{"formula": "aqueous cleavage of the Si-O bond of Si(OH)3-OSO2OH (a cluster model of SiO2 in sulfuric acid) by H2PO4⁻", "case": "1 M etchant, 3 more waters treated explicitly, associative channel", "xc": "ωB97M-V/SMD//B3LYP-D4", "remark": "this method missed its lab check; the change with temperature is unreliable", "activation free energy at 80 °C (largest rise from the reactants or any earlier minimum) [kJ/mol]": 29.3, "log10 of the per-bond transition state theory rate in s⁻¹ at 80 °C in 1 M etchant": 8.5, "activation free energy at 160 °C (largest rise from the reactants or any earlier minimum) [kJ/mol]": 32.5, "log10 of the per-bond transition state theory rate in s⁻¹ at 160 °C in 1 M etchant": 9.0}
{"formula": "N on Si's site near the interface of pseudomorphic Si0.75Ge0.25 on Si(001)", "case": "0.3 Å on the Si side of interface 1, site bonded to 4 Si atoms", "xc": "HSE06 hybrid DFT", "remark": "one site in one model; this method missed its lab check", "trap energy ET − Ev in Si0.75Ge0.25 band-edge reference, vertical transition 0 → -1 [eV]": 0.80, "Franck-Condon shift in the final state of the 0 → -1 charge transition [eV]": 0.19, "trap energy ET − Ev in Si0.75Ge0.25 band-edge reference, vertical transition -1 → 0 [eV]": 0.32, "Franck-Condon shift in the final state of the -1 → 0 charge transition [eV]": 0.29, "mass-weighted distortion ΔQ (0/-1) [amu^½ Å]": 2.2}
{"formula": "a-InGaZnO (In:Ga:Zn = 4:1:1)", "case": "O vacancy (charge 0)", "xc": "r2SCAN meta-GGA", "remark": "not checked against measurements; a learned potential made the glass; with the core hole its sign may differ; some sites may ionize in a larger cell; some sites aren't minima in HSE06; some sites include a lasting rearrangement of the glass", "initial-state O 1s core-electron binding energy shift (ΔCEBE) from the same atoms in the defect-free host, averaged over O within 4 Å of the defect, mean of 25 sites sampled [eV]": 0.07, "initial-state O 1s BE shift (avg. over O within 4 Å of the defect vs. same atoms without it, min. of 25 sites) [eV]": -0.04, "initial-state O 1s binding energy shift (averaged over O atoms within 4 Å of the defect, relative to the same atoms in the defect-free structure, maximum of 25 sites) [eV]": 0.22, "1σ scatter of initial-state O 1s core-level binding-energy shifts over 25 sites, each averaged over the O within 4 Å of the defect, with respect to the same atoms in the defect-free structure [eV]": 0.06}
{"formula": "clean InP (110)", "case": "neutral As atom on P's site, 1.47 nm² supercell", "xc": "ωB97M-V//r2SCAN+rVV10", "remark": "r2SCAN+rVV10 missed its lab check", "total-energy difference E_surface layer − E_6th layer [eV]": -0.22, "energy change on moving the atom from the sixth layer to the second layer [eV]": -0.01, "energy change on moving the atom from the sixth layer to the third layer [eV]": -0.04, "segregation energy from layer 6 to layer 4, negative if favorable [eV]": 0.00}
{"formula": "GB diffusion of Al in fcc Cu, Σ9 (114)[1-10] symmetric tilt boundary", "xc": "r2SCAN meta-GGA", "remark": "this method missed its lab check", "segregation energy referenced to the solute's lowest-energy site in bulk Cu (negative values favor segregation) [eV]": -0.09}
{"formula": "initially bare rutile GeO2(110), after replacing 1.9 O per nm² by S", "case": "1.07 nm² supercell", "xc": "r2SCAN+rVV10", "remark": "sensitive to the slab's thickness", "VBM of the upper half of the slab vs. vacuum [eV]": -7.12, "vacuum-referenced CBM projected on the upper half of the slab [eV]": -5.91}
{"formula": "Zn diffusion along the coincidence interface of Cu(111) with Al-terminated α-Al2O3(0001)", "case": "matched at 13:4 surface cells, rotated by 13.9°, Al2O3 strained by -4.2% and -4.2%", "xc": "RPBE", "remark": "the same calculation in r2SCAN missed its lab check; an idealized interface; metastable, as the host can rebuild around the defect; the cell's two interfaces act on each other across the thin layer", "segregation energy referenced to the solute's lowest-energy site in bulk Cu (negative values favor segregation) [eV]": -0.55}
{"formula": "the aqueous cleavage of the Si-O bond of Si(CH3)(OH)2-OH (a cluster model of a low-k organosilicate) by water", "case": "3 further explicit waters, in pure water, associative path", "xc": "ωB97M-V/SMD//B3LYP-D4", "remark": "this method missed its lab check", "activation free energy at 25 °C (largest rise from the reactants or any earlier minimum) [kJ/mol]": 115.6, "log10 of the Eyring rate constant per bond (s⁻¹) in pure water at 25 °C": -7.5}
{"formula": "gaseous GeCl(OH)3", "case": "name: chlorotrihydroxygermane", "xc": "binary-encounter-Bethe (BEB) theory on G0W0 levels//ωB97X-D3(BJ)", "remark": "not checked against measurements", "total electron-impact ionization cross section at 200 eV [Å²]": 9.64, "total electron-impact ionization cross section at 500 eV [Å²]": 5.84, "total electron-impact ionization cross section at 1000 eV [Å²]": 3.58}
{"formula": "AuAl2", "sg": "Fm-3m", "case": "V migration by the vacancy mechanism, on Al's site, paired with a vacancy of Al", "xc": "RPBE on r2SCAN geometries", "remark": "not checked against measurements", "solute–vacancy binding enthalpy at 0 K (positive when the pair is bound) [eV]": 0.44}
{"formula": "a-InGaZnO (In:Ga:Zn = 3:1:1)", "case": "In atom (bonded to 6 O; 3.44 Å from the defect) at interstitial H (charge -1; as H on metal; nearest metals In at 1.9 Å, In at 2.0 Å, Zn at 2.7 Å, Ga at 2.9 Å and In at 3.4 Å)", "xc": "r2SCAN meta-GGA", "remark": "such values missed their lab check, which had only other elements; a learned potential made the glass; usually not the lowest form at this charge", "¹¹⁵In quadrupole coupling C_Q (eQV_zz/h) [MHz]": -214, "quadrupolar asymmetry": 0.36}
{"formula": "Ni(CH2CHCH2)2 on δ-Ni2Si(100) in the b < a < c setting, Ni-terminated, precovered with Cl (5.7 nm⁻²)", "case": "supercell area of 1.05 nm²", "xc": "rev-vdW-DF2", "nearest-neighbour Ni_ads–Si_surf distance [Å]": 2.40, "shortest adsorbate-surface Ni-Ni bond length [Å]": 2.57, "nearest-neighbour C_ads–Ni_surf distance [Å]": 2.08, "nearest-neighbour C_ads–Si_surf distance [Å]": 2.23, "maximum Ni–C bond distance in the adsorbate [Å]": 2.12, "d_max(C-C) within the adsorbate [Å]": 1.46}
{"formula": "reaction Si2Cl6* → 2 SiCl3* on Si-terminated C54-TiSi2(111) precovered with 5.1 I per nm²", "case": "supercell area of 1.36 nm²", "xc": "optB88-vdW//rev-vdW-DF2", "remark": "the same calculation in rev-vdW-DF2 missed its lab check on clean surfaces' barriers; the surface itself rearranges; the barrier may be too low, as DFT didn't follow the whole path", "activation energy from the adsorbed reactant [eV]": 2.16, "saddle-point energy with respect to the gaseous reactant [eV]": 1.48}
{"formula": "zinc blende ZnSe", "case": "Ti atom occupying a Zn lattice site, minimum-energy configuration at every charge state", "xc": "r2SCAN meta-GGA", "remark": "not checked against measurements", "P_min (q = +1, EF at VBM), lowest principal value of the elastic dipole tensor Pij (P > 0 for expansion) [eV]": 3.6, "intermediate principal value of the elastic dipole tensor (positive = expansive) for charge state +1, Fermi level at the VBM [eV]": 3.6, "largest principal value of the elastic dipole tensor in charge state +1 with the Fermi level at the VBM (positive for lattice expansion) [eV]": 4.5}
{"formula": "amorphous indium-gallium oxide (2:1 In:Ga)", "case": "O atom (bonded to 3 In; 3.07 Å from the defect) at an O vacancy holding one H (charge -1; as H on metal; the missing O was bonded to 2 In and 1 Ga; nearest metals In at 1.6 Å, Ga at 1.8 Å, In at 2.2 Å, In at 3.5 Å and In at 3.5 Å)", "xc": "r2SCAN meta-GGA", "remark": "not checked against measurements; a learned potential made the glass; it may ionize in a larger cell; metals trap two of the electrons, and in HSE06 such forms are almost never as stable as charge +1; without the cell's charged background, about 0.2 eV higher per unit of positive charge; with the core hole its sign may differ", "initial-state O 1s core-level shift (CLS) from the mean O binding energy in the defect-free film [eV]": -0.36, "defect-induced initial-state shift in the O 1s binding energy of the same atom [eV]": 0.04}
{"formula": "Si-doped wurtzite AlN with Si on 6.25% of cation sites and charge-compensating vacancies on 2.08% of cation sites", "case": "Al44Si3N48 SQS (one configuration), (0001) film strained biaxially by -3%, homogeneous +P to -P or reverse switching through the layered hexagonal structure", "xc": "r2SCAN+rVV10", "remark": "not checked against measurements", "polarization switching barrier [meV per formula unit]": 638.6, "reaction energy of polarization switching, E_final − E_initial, without dopant rearrangement [meV per formula unit]": -0.2, "spontaneous polarization Ps (half the switched charge along c) [μC/cm2]": 151.5}
{"formula": "freestanding HfO2 membrane with (011) faces and 8 cation layers, derived from the monoclinic P21/c polymorph", "case": "adsorbate: O as peroxide, atoms added per face per cell: 3, cell area: 37 Å²", "xc": "r2SCAN+rVV10", "remark": "the same calculation in HSE06 missed its lab check; the k-mesh can miss a band edge", "ionization energy from the bulk VBM averaged over both surfaces [eV]": 8.48}
{"formula": "the gas-phase dissociative ionization e⁻ + Hf(NMe2)3(O2CH) → Hf(NMe2)3⁺ + O2CH + 2 e⁻", "xc": "B2GP-PLYP-D3(BJ)//ωB97X-D3(BJ)", "remark": "not checked against measurements", "thermodynamic threshold (T = 0 K) [eV]": 11.33}
{"formula": "α-cristobalite SiO2(101) slab with single (Q3) silanols at a coverage of 4.9 nm⁻²", "case": "O atom (in C9H24N3O3Zr; bonded to O and C; accepting 2 H bonds from O) of the adsorbed product of the step O-Zr(NEtMe)3* + O3 → O-Zr(NEtMe)2(NMeCHMe-OOOH)* (earlier: Zr(NEtMe)4 binds at O-H and loses NEtMe as HNEtMe), at a coverage of 0.61/nm²", "xc": "r2SCAN ΔSCF on r2SCAN+rVV10 geometries", "remark": "its lab check passed, but had no case like this; the product may have lower forms", "ΔBE_initial(O 1s) vs. substrate peak [eV]": 1.66}
{"formula": "β-Si3N4(0001) surface with 6.0 NH2/nm² and 6.0 NH/nm²", "case": "reaction N-GaMe2* + NH3 + NH3 → N-GaMe(NH2)* + CH4 + NH3 (co-reactant's ligand exchange; following N-H* + GaMe3 → N-GaMe2* + CH4; the grafted Ga is bonded to one N and one NH2 of the surface), cell area 1.50 nm²", "xc": "HSE06-D3(BJ)//r2SCAN+rVV10 with a ωB97M-V cluster correction", "remark": "r2SCAN+rVV10 missed its lab check on barriers", "intrinsic activation energy (adsorbed state to transition state) [eV]": 1.94, "relative energy of the TS (separated reactants = 0) [eV]": 1.16, "backward activation energy from the adsorbed product complex [eV]": 1.95}
{"formula": "zinc blende AlAs", "sg": "F-43m", "case": "He interstitial migration, path: the lowest for long-range travel, charge 0", "xc": "r2SCAN meta-GGA", "remark": "not checked against measurements", "Em [eV]": 0.74, "volume of migration, defined as +∂Em/∂p [Å^3]": 2.8, "strain derivative of the migration barrier for biaxial strain in the (001) plane (tensile positive) [meV/%]": -14, "min. dE_m/dε over orientations (uniaxial stress ∥ [110], tensile ε > 0) [meV/%]": -25, "maximum strain derivative of the migration barrier over orientations, uniaxial stress along [110] (tensile strain positive) [meV/%]": 11}
{"formula": "WC", "sg": "P-6m2", "case": "P at a vacancy trap on the C sublattice, P adjacent to 6 W and 8 C, including the cost of creating the C vacancy, relative to gas-phase P2 and pure carbon", "xc": "PBEsol on rescaled r2SCAN geometries", "remark": "not checked against measurements", "solution energy without ZPE correction [eV]": -0.07, "energy of solution corrected for zero-point vibrations using r2SCAN frequencies [eV]": 0.00}
{"formula": "ordered Hf0.5Zr0.5O2", "sg": "Pc", "case": "N atom occupying an O lattice site, 2Hf+1Zr-coordinated O site (mean 2.11 Å), net spin polarization 1 μB in the +2 charge state and 0 μB in the +1 charge state, +1 state taken in its metastable configuration", "xc": "HISS", "remark": "the host also self-traps holes; such barriers missed their lab check, and real ones can be far lower", "classical hole-capture energy barrier from the crossing of the configuration-coordinate curves, initial charge +1 [eV]": 0.40, "non-radiative hole-capture barrier by Marcus theory, starting from charge state +1 [eV]": 0.41}
{"formula": "perovskite BaTiO3 with 2 N substituting for O and 1 O vacancy per 8 formula units", "case": "relaxed to zero stress, lowest-energy configuration sampled, SG P1", "xc": "r2SCAN+rVV10", "remark": "not checked against measurements", "average Ba bond length [Å]": 2.833, "shortest bond distance involving barium [Å]": 2.688, "ECN of Ba": 11.3, "maximum barium offset with respect to its site in the ideal structure [Å]": 0.12, "average Ti bond length [Å]": 1.950, "shortest bond distance involving titanium [Å]": 1.791}